| crystal | symmetry | system | functional | density of states within about 0.4 eV of the Fermi level [states/eV per atom] |
|---|---|---|---|---|
| V3W5 | Im-3m | Mo substituting for W (next to 8 W), 1 in 20 | HSE06 | 0.503 |